First-principles data

[rSCAN] orthorhombic TaZrSi4 (F222, no. 22): density of electronic states g(E) within roughly 0.2 eV on either side of the Fermi level = 0.207 states/eV per atom
[revPBE] NbN (Fm-3m): density of electronic states g(E) within roughly 0.2 eV on either side of the Fermi level = 0.455 states/eV per atom, avg. Fermi velocity v_F = 8.655 10⁵ m/s
[PBE] trigonal Ta2VC3 (P-3m1, no. 164): density of electronic states g(E) within roughly 0.2 eV on either side of the Fermi level = 0.422 states/eV per atom
[PBEsol] tetragonal TiHfCN (P4/mmm, no. 123), using the HfZrCN cell parameters: density of electronic states g(E) within roughly 0.2 eV on either side of the Fermi level = 0.323 states/eV per atom, avg. Fermi velocity v_F = 6.229 10⁵ m/s, directionally averaged bare plasma frequency = 5.439 eV, in-plane Drude plasma frequency = 5.347 eV, ħω_p,c = 5.620 eV, product of resistivity and electron mean free path, averaged over directions = 11.04 10⁻¹⁶ Ω m²